SCAN predicts that ordered W0.5Mo0.5N in No. 164 (remark: doubtful: it includes the strain energy of another functional's geometry) has an energy difference ΔE with respect to the P3m1 arrangement having 12% dissimilar-atom pairs of 0.489 meV atom⁻¹.
SevenNet-0 (machine-learned potential) gives Mo4SSe5Te2 in P3m1 (P3m1 order with 4% unlike pairs) (remark: doubtful: it includes the strain energy of another functional's geometry) an energy difference ΔE with respect to the P3m1 arrangement having 12% dissimilar-atom pairs of 1.492 meV atom⁻¹.